DFT results

## hydroxylated m-HfO₂(1̄11) with 2.3 terminal and 2.3 bridging OH groups per nm², band of the O-H stretch of hydrogen-bonded OH bonded to two Hf (2 modes per cell) at the reacting site before the step O-H* + SiCl4 → O-SiCl3* + HCl, supercell cross-section 1.3 nm²
rev-vdW-DF2 results
⟨d⟩ of the stretching bonds: 1.012 Å